First-principles data

At the r²SCAN molecular dynamics level, the silicon recoil atom in ordered Si₀.₅Ge₀.₅ (F-43m, no. 216) (single 9.95 eV recoil event, 4 Ge nearest neighbours, 144-atom supercell at 0 K, initial velocity ~3° from [-1-1-1] and 68° from the vector to one of those neighbours, aimed to miss the Ge atom 4.1 Å ahead by 2.1 Å) shows a number of surviving Ge vacancies of 0.00, a number of surviving Si vacancies of 1, a residual misplaced atom count (interstitial, shifted or anti-site) of 1, a number of same-species replacements of 0.00 and a final distance of the primary recoil atom from its original lattice site of 4.7 Å.